Calculated properties

| Formula | Space group | System | Method | Deepest defect level from the nearest band edge (DD-RSH-CAM) [eV] |
|---|---|---|---|---|
| Ag₂HgGeTe₂Se₂ | C2, monoclinic | tin on the silver site (Sn_Ag) | the study of a defect in DD-RSH-CAM (with r2SCAN+rVV10's lattice and size correction) | 0.19 |
| ordered Cd₀.₂₅Zn₀.₇₅S | P4̄3m, cubic | cobalt interstitial (Coᵢ) | the study of a defect in DD-RSH-CAM (with r2SCAN's lattice and size correction) | 0.99 |